formula, case, functional, remark, result
adsorbate-free Ir(111) surface, "ordered monolayer of the carboxylic acid C7HF5O2 (R-COOH → RCOO* + ½ H2, R = pentafluorophenyl), 3.93 molecules per nm², 2 per cell", optB88-vdW on rev-vdW-DF2 geometries, not checked against measurements; a thicker slab probably binds a little more strongly, energy change per molecule on reaction of the gas with the uncoated surface (negative if energy is released) -1.55 eV
"near-interface Si dangling bond backed by three Si, HfO2 on Si(001)", "0.6 Å into the Si from interface 1, the upper (001) face of Si against HfO2, total charge -1, reaction: Si-H + H in a bond of the channel → bare Si + H2", HSE06 + transition-state theory with a kT/h prefactor, one path at one site in one model; the products have a lower arrangement; this method missed its lab check, "log10 kr (s⁻¹, ZPE-corrected, T = 125 °C) 4.9; log10 kr (s⁻¹, ZPE-corrected, T = 400 °C) 8.4"
a-In-Zn-O (cation ratio In:Zn = 2:1), "Zn atom (bonded to 4 O; 3.86 Å from the defect) at an O vacancy (charge 0; the missing O was bonded to 3 In; nearest metals In at 1.3 Å, In at 1.7 Å, In at 3.4 Å, Zn at 3.5 Å and In at 3.5 Å)", r²SCAN, such values missed their lab check; a learned potential made the glass; the structure isn't a minimum in HSE06; it may ionize in a larger cell; includes a lasting rearrangement of the glass, ⁶⁷Zn quadrupole coupling constant (C_Q) 17.1 MHz; electric field gradient asymmetry parameter 0.66
the reaction SiH2OCH(CH3)2* → CH3CH(CH3)O* + SiH2* on Si/Ti-terminated Ti5Si3(0001), -, harmonic transition-state theory on RPBE//rev-vdW-DF2, "the program warned about an electronic state; the barrier may be too low, as DFT didn't follow the whole path", "decadic logarithm of the forward rate coefficient in s⁻¹ at 200 °C 9.0; decadic logarithm of the forward rate coefficient in s⁻¹ at 300 °C 9.8; decadic logarithm of the forward rate coefficient in s⁻¹ at 400 °C 10.3; 300 °C reverse rate constant per site at unit coverages, log10(k/s⁻¹) 5.3"
monoclinic HfO2(001) hydroxylated to 7.6 bridged OH groups/nm², "surface O atom (bonded to 2 Hf, and to Zr of the adsorbate; 0.5 Å below the adsorbate-free surface's top heavy atom; one of 2 alike) beside the adsorbed product of the step O-H* + ZrCp(NMe2)3 → O-Zr(C5H5)(NMe2)2* + HNMe2, coverage 0.95 per nm²", HSE06 ΔSCF on r2SCAN+rVV10 geometries, "its lab check passed, but had no case like this; the product may have lower forms", "O 1s BE (vs. E_vac of the adsorbate-free surface, one-point calibration to experiment) 534.91 eV; O 1s core-level shift with respect to the substrate line -0.40 eV"
splitting of surface-bound SiFCH3 into surface-bound SiCH3 and one fluorine adatom on the molybdenum/silicon-terminated (110) face of tetragonal MoSi2, -, optB88-vdW//rev-vdW-DF2, the same calculation in rev-vdW-DF2 missed its lab check, transition-state energy relative to the adsorbed reactant 0.51 eV
lone cadmium atom on a free-standing one-layer 1H-MoSe2 membrane with one missing Se atom in the top face, where it lands from above, r2SCAN+rVV10, this method missed its lab check, "signed height from the midplane of the layer, positive above 2.00 angstrom"
reaction Ni(CO)4* → Ni(CO)3* + CO* on Ni-terminated δ-Ni2Si(100) (axes b < a < c) precovered with 3.8 CO per nm², 1.05 nm² cell, optB88-vdW//rev-vdW-DF2, "the same calculation in rev-vdW-DF2 missed its lab check on clean surfaces' barriers; the layer rearranges into a higher form than its reference, and a lower one may exist; only an estimate, as no saddle converged", energy of the activated complex relative to the reactant in the gas phase -1.77 eV